| crystal | symmetry | case | functional | result |
|---|---|---|---|---|
| In2GaAl2As5 | Cm | neutral Al-on-In antisite (site 2 of 2), 30-atom cell | PBE0@PBE | theoretical widest gap near the Fermi level 1.621 eV; theoretical gap between filled and empty levels 1.621 eV |
| monoclinic NbMoS₄ | Cm | free-standing 2D crystal, 1-layer slab | PBE+D3(BJ) | work function 6.00 eV |
| In2GaAlO6 | P-6m2 | neutral Ga interstitial, 30-atom cell | PBE | largest shift of a host atom 1.078 Å |
| Cu₂WP₂Cl₂ | - | free-standing 2D crystal | r2SCAN | lattice constant a 7.375 Å; lattice constant b 8.135 Å; height between the outermost atoms 2.762 Å |